Compound	Symmetry	Case	Method	Remark	Result
TaN	P-6m2	vanadium at the Ta position, chemical-potential range limited by precipitation of the pure elements or by vacancies forming spontaneously, without other compounds as competing phases	r2SCAN meta-GGA	not checked against measurements	V impurity formation energy in the Ta-rich limit, referenced to bulk V 0.23 eV; V impurity formation energy in the N-rich limit, referenced to bulk V -2.43 eV
C	Fd-3m	Be at a substitutional site next to Mg at a substitutional site, charge -1, spin 1/2, about Cs symmetry, nucleus: C with 3 C at 1.49 to 1.51 Å and 1 Mg at 1.94 Å, 2.83 Å from the atom with the most spin, mean of 2 alike	PBEsol on HSE06 geometries	-	isotropic HFCC for ¹³C 25.4 MHz; b(¹³C) (where A∥ = a + 2b) 13.1 MHz; Voronoi spin population of the atom 0.114 electrons
beta-Si$_{3}$N$_{4}$	-	Hf at the Si position next to the O interstitial, charge -2, atom: N with 2 Si at 1.70 Å and 1 Hf at 2.03 Å, 2.0 Å from the defect	PBEsol ΔSCF on r²SCAN geometries	such values missed their lab check	N 1s XPS chemical shift vs. the equivalent site in the defect-free crystal -1.86 eV; N 1s core-level shift with respect to the site-averaged pristine bulk value -1.76 eV
monoclinic HfO$_{2}$	-	Mg at the Hf position next to Nb at the Hf position, charge 0, spin 1/2, about C1 symmetry, nucleus: O with 1 Mg at 2.17 Å and 2 Hf at 2.17 to 2.23 Å, with the most spin	DD-PBE0 on HSE06 geometries	this charge is never the stable one	isotropic hyperfine interaction with the oxygen-17 nucleus -42.1 MHz; A$_{dip}$(¹⁷O) (A∥ = A$_{iso}$ + 2A_dip) -125 MHz; ¹⁷O quadrupole coupling constant -14.7 MHz; Voronoi spin population of the atom 0.845 electrons
a-Ga-Zn-O (cation ratio Ga:Zn = 1:2)	-	Ga atom (neighbours O at 1.86, 1.88, 1.89, 1.94 and 2.14 Å; nearest metal Zn at 2.94 Å; 4.63 Å from the defect) at an O vacancy holding one H (charge 0; as H on metal; the missing O was bonded to 3 Ga; nearest metals Ga at 1.7 Å, Ga at 1.9 Å, Ga at 2.3 Å, Zn at 3.4 Å and Zn at 3.7 Å)	LAK on r²SCAN geometries	a learned potential made the glass; it may ionize in a larger cell; this form is never the stable one in HSE06	N$_{s}$↑ − N$_{s}$↓ in the atom's PAW sphere 0.007 electrons; p-orbital spin population in the atom's PAW sphere 0.006 electrons; d-projected spin population within the atomic PAW sphere 0.001 electrons
Gd-doped wurtzite GaN with Gd on 33.3% of cation sites	-	(0001) thin film, -3% epitaxial strain, one Ga$_{32}$Gd$_{16}$N$_{48}$ SQS supercell, lowest unconstrained path found for ferroelectric switching of 48 f.u.	HSE06 on r²SCAN+rVV10 geometries	4f levels left out	calculated band-gap energy (at the transition state) 2.9 eV
a-In-Zn-O (cation ratio In:Zn = 1:5)	-	In atom (bonded to 5 O at 2.06 to 2.21 Å), defect-free quenched configuration #6	r2SCAN meta-GGA	such values missed their lab check, which had only other elements; a learned potential made the glass; the sign means little, as η is near 1	C_Q(¹¹⁵In) 173 MHz; η$_{Q}$ 0.93
W	Pm-3n	one boron atom captured by a single vacancy, most stable inequivalent W site, B coordinated by 8 W, vacancy formation included, B from B$_{2}$H$_{6}$ releasing H$_{2}$	r2SCAN meta-GGA	not checked against measurements	heat of solution without zero-point correction 2.63 eV; E$_{sol}$ (with ZPE) 2.25 eV
amorphous ZnSnO3	-	reaction Sn-O + H2O → Sn-OH + H-O of one molecule with one Sn-O bond, at one 2.29 Å bond picked for a low product, with the attacked Sn bonded to 6 O, and the leaving O to 2 Zn and 2 Sn at angles of 97°, 102° and 133° to the bond	rev-vdW-DF2 on r²SCAN+rVV10 geometries	the same calculation in r2SCAN+rVV10 missed its lab check on reaction energies; a learned potential made the glass; other bonds change too; the search is unsure in glasses with a metal; the attacked bond doesn't fully break	reaction energy relative to the gas-phase molecule and the pristine glass (negative = exothermic) -0.21 eV
Si diffusion along the (11-21)[1-100] symmetric tilt grain boundary in hcp Ru	-	-	r2SCAN meta-GGA	this method missed its lab check	activation energy Q for diffusion parallel to [1-100], incl. any defect formation 3.07 eV; activation energy Q for diffusion parallel to [11-2-6], incl. any defect formation 3.14 eV; activation energy in the easiest direction minus the bulk value -1.25 eV; effective boundary activation energy with segregation, Q$_{gb}$ + E$_{seg}$, minus the bulk activation energy (lowest-Q direction) -2.00 eV
clean TiN(100)	-	Cl atom (in Cl4W; bonded to W, and to Ti of the surface; one of 4 alike) of the adsorbed product of the step WCl5 → WCl4* + Cl*, coverage = 0.86/nm2	r²SCAN ΔSCF on r²SCAN+rVV10 geometries	its lab check passed, but had no case like this; may be in another magnetic state; the product may have lower forms	Cl 2p3/2 binding energy (referenced to the Fermi level, calibrated to one measured line) 199.13 eV
clean Mo(110)	-	surface Mo atom (bonded to H and 10 Mo, and to C of the adsorbate; 0.1 Å above the adsorbate-free surface's top heavy atom; one of 2 alike) beside reacted SiH2(NEt2)2 (split into C8H21N2Si (on Mo) and H (on Mo)), coverage = 0.65/nm2	r²SCAN ΔSCF on r²SCAN+rVV10 geometries	its lab check passed, but had no case like this; other products may be lower	Mo 3d5/2 binding energy (referenced to the Fermi level, calibrated to one measured line) 227.82 eV; ΔBE(Mo 3d5/2) vs. the substrate peak -0.08 eV; initial-state part of BE(Mo 3d5/2) − BE(substrate Mo 3d5/2) 0.03 eV; final-state component of the Mo 3d5/2 CLS (referenced to the substrate line) -0.11 eV
a-In-Ga-O (cation ratio In:Ga = 3:1)	-	In atom (bonded to 5 O; to 6 O without the defect; 2.41 Å from the defect) at an O vacancy holding one H (charge +1; as H on metal; the missing O was bonded to 3 In and 1 Ga; nearest metals Ga at 2.0 Å, In at 2.1 Å, In at 2.2 Å, In at 2.4 Å and In at 3.6 Å)	r2SCAN meta-GGA	such values missed their lab check, which had only other elements; a learned potential made the glass	C_Q(¹¹⁵In) -123 MHz; η$_{Q}$ 0.60
(101)-oriented alpha-cristobalite SiO$_{2}$ with 4.9 Q3 Si-OH surface sites per nm²	-	band of the antisymmetric C-H stretch of CH3 bonded to Si (6 modes per cell) at the reacting site before the step O-SiMe3* + BCl3 → O-BCl2* + SiMe3Cl (earlier: SiMe3(NMe2) binds at O-H and loses NMe2 as HNMe2), 1.6 nm² supercell	GGA-PBEsol	such values missed their lab check in r2SCAN+rVV10	harmonic freq. (intensity-weighted avg.) 3036 1/cm
Ga$_{2}$O$_{3}$ in the amorphous phase	-	Ga atom (bonded to 5 O at 1.81 to 2.14 Å), defect-free quenched configuration #8	HSE06 on r²SCAN geometries	such values missed their lab check; a learned potential made the glass	C_Q(⁷¹Ga) 22.5 MHz
4H-SiC	P63mc	W on C's site, 4H polytype, hexagonal (h) C site, charge +2, W relaxed off the site, like an interstitial beside a vacancy	HSE06 (partly with r²SCAN force constants) + T-matrix	not checked against measurements; the defect's scattering is probably a little low; a charged defect's resonance can depend on the cell's size; from a small supercell, whose images affect the defect strongly	ν$_{res}$, lowest resonant scattering frequency of phonons, sharp or broad, from phase shifts 2.5 THz
reaction Ir(hfac)(CO)2* → Ir(CF3C(O)CC(CF3)O)(CO)2* + H* on Ir(111) precovered with 1.2 hfac per nm²	-	1.61 nm² cell, hfac: hexafluoroacetylacetonate	r²SCAN+rVV10//rev-vdW-DF2	the same calculation in rev-vdW-DF2 missed its lab check on clean surfaces' barriers	forward barrier E$_{a}$,fwd, referenced to the adsorbed reactant 0.74 eV; transition-state level on the energy profile, with the gas-phase reactant as zero -2.77 eV; change in transition-state energy from the clean surface, with both energies relative to the gas -0.21 eV
reaction Ni(Me-amd)2* → Ni(CH3NC(CH3)NCH2)(Me-amd)* + H* on Al/Ni-terminated NiAl(110) precovered with 5.5 C2H5 per nm²	-	1.64 nm² cell, Me-amd: N,N'-dimethylacetamidinate	rev-vdW-DF2	this method missed its lab check on clean surfaces' barriers; the barrier may be far too high, as the path may not begin at the reactant's lowest pose; counts from the reactant's rearranged layer; the top may be too high, as its layer is in a higher form than the reactant's; the search may have missed a lower arrangement of the layer; getting through the layer probably has a higher barrier; it binds differently on the clean surface	change in transition-state energy from the clean surface, with both energies relative to the gas 3.21 eV
Ge(111) capped by a monolayer of H, one on each topmost Ge	-	etch step (*Ge)3Ge(NH2) + HF(g) → (*Ge)2GeF(NH2) + *GeH (HF breaking the Ge-Ge back bond), surface unit cell of 1.25 nm²	transition-state theory on ωB97M-V//r²SCAN+rVV10	r2SCAN+rVV10 missed its lab check on barriers; a higher saddle may lie on the way; a lower path may exist	log10(rate/s⁻¹) per free site, from the gas at 1 Torr and 25 °C -27.5; log10(rate/s⁻¹) per free site, from the gas at 1 Torr and 250 °C -14.5; log10(rate/s⁻¹) per free site, from the gas at 1 Torr and 600 °C -7.4; base-10 logarithm of the forward rate constant in s⁻¹ at 25 °C, with the adsorbed state as the initial state -26.7; base-10 logarithm of the forward rate constant in s⁻¹ at 250 °C, with the adsorbed state as the initial state -9.7; base-10 logarithm of the forward rate constant in s⁻¹ at 600 °C, with the adsorbed state as the initial state -0.6
pristine Si(001)(2×1)	-	gain peak (mostly the As-H stretch of AsH2 bonded to Si) in the infrared difference spectrum (after less before, reacting groups only, field normal to the surface, 20 cm-1 line width) of the step AsH3(g) → AsH2* + H* (at the two atoms of one dimer (bare Si and bare C)), 2.4 nm² supercell	r²SCAN+rVV10	the product may have lower forms	harmonic frequency ω 2132 1/cm
rutile GeO$_{2}$ (P42/mnm) doped with Mo on 6.25% of the Ge sites (2.2×10²¹ cm⁻³)	-	regularly spaced neutral dopants, constrained to the pristine r2SCAN cell, no SO coupling	LAK on r²SCAN geometries	not checked against measurements; one dopant per cell can't show mixed charge states	no. of free carriers per dopant (host conduction or valence band) 0.00
wurtzite AlN with Ca on 8.33% of the cation sites and Zr on 8.33% of the cation sites	-	(0001) film at +3% biaxial strain, one quasi-random Al40Ca4Zr4N48 cell, uniform polarization reversal through the layered hexagonal structure	DFT-LDA	not checked against measurements	energy barrier for polarization reversal 141.2 meV per formula unit; relative energy of the reversed state (initial state = 0, dopants not redistributed) 7.7 meV per formula unit; c-axis spontaneous polarization, half the polarization change on switching 103.7 μC cm⁻²
ScCp2Cl adsorbed on Al/Sc-terminated Al3Sc(111) precovered with 6.9 CH3 per nm²	-	2.03 nm² surface supercell	RPBE//rev-vdW-DF2	the same calculation in rev-vdW-DF2 missed its lab check on clean surfaces	adsorption energy E$_{ads}$ (negative = bound) 0.53 eV
H$_{2}$O$_{2}$ on hydroxylated wz-ZnO(0001) with 5.6 nm⁻² bridging OH	-	coverage 0.92 × 10¹⁴ cm⁻², molecular state	r²SCAN+rVV10	not checked against measurements; the slab has an unscreened polarization field; at best metastable, as a reacted form is lower in r2SCAN+rVV10; a bond of the surface opens	adsorption energy (negative if bound) -1.61 eV
clean Ta(110)	-	ordered monolayer of the thiol C12H10S (R-SH → RS* + ½ H2, R = biphenyl-4-yl), coverage 5.21 molecules nm⁻², 2 per surface cell	r²SCAN+rVV10 on rev-vdW-DF2 geometries	not checked against measurements	ΔE$_{rxn}$ per molecule (vs uncoated surface + gas, negative if favourable) -3.46 eV; bare-surface work function Φ$_{0}$ 5.02 eV
BP (F-43m) with O replacing 1.56% of the P atoms (6.7×10²⁰ cm⁻³)	-	neutral impurities periodically arranged on sites of 3m symmetry, undoped crystal's r2SCAN cell dimensions, no spin-orbit interaction	r2SCAN meta-GGA	not checked against measurements	magnetic moment per dopant atom 1 μ_B; site-projected magnetic moment of O 0.04 μ_B; mag. moment on the atoms bonded to O 0.32 μ_B
interstitial O near the interface of SiO2 on the polar faces of 4H-SiC	-	0.6 Å into the amorphous SiO2 from interface 2, the C face, (000-1), of 4H-SiC against SiO2, bonded to 1 C + 2 Si at charge +2, bonded to 2 Si at charge -2	HSE06 hybrid DFT	one site in one model	integrated spin density in charge state 0 0.00 μ_B; shortest bond distance from the O atom, to a neighbouring C, charge state 0 1.451 Å; q$_{IAO}$(O), charge state 0 -0.68 e
a shorted capacitor of wurtzite AlN (0001) between HfN(110) electrodes	-	8 cation planes thick, rock-salt HfN strained to fit the film, abrupt single-domain model	LDA on r²SCAN+rVV10 geometries	not checked against measurements	through-thickness electric field in the film (positive along P, negative against it) -5.8 MV/cm
regular Si-Si bond with added F near the SiO$_{2}$/Si(001) interface (model 2)	-	1.9 Å deep in Si, measured from interface 1	HISS	one site in one model; shallow levels aren't counted; the passivant doesn't stay bonded at the defect; the defect moves or rebonds away from this site; its rebonding leaves an atom further out short of a bond	stable charge state at the Si VBM 1 e; stable defect charge at the n-type limit of the Si gap (E$_{F}$ = E$_{CBM}$) -1 e
the reaction Si3H8* → SiH3SiH2SiH2* + H* on Co/Si-terminated CoSi(100) precovered with 4.3 PF3 per nm²	-	1.17 nm² cell	r²SCAN+rVV10//rev-vdW-DF2	the same calculation in rev-vdW-DF2 missed its lab check on clean surfaces' barriers; an adsorbed state may be short-lived; the slab's lower magnetic state isn't used	E$_{a}$,rev (from separately adsorbed products) 0.11 eV
exchange reaction RuHCl(CO)$_{3}$(g) + AlH$_{3}$(g) → RuH$_{2}$(CO)$_{3}$(g) + AlH$_{2}$Cl(g)	-	-	PW6B95-D3(BJ)//ωB97X-D3(BJ)	not checked against measurements	enthalpy of reaction at 298 K -69.2 kJ mol⁻¹
zinc-blende GaAs	F-43m	interstitial Ni, charge 0, atom: Ga with 1 Ni at 2.42 Å and 4 As at 2.44 to 2.52 Å, 2.4 Å from the defect	r²SCAN ΔSCF	such values missed their lab check, which had only other elements; one k-point can split like atoms by about 0.3 eV	Ga 2p core-level binding energy shift from the defect-free crystal -0.14 eV; initial-state term of ΔE$_{B}$(Ga 2p) (defective minus perfect crystal) -0.07 eV; final-state contribution to the Ga 2p core-level shift relative to the perfect crystal -0.07 eV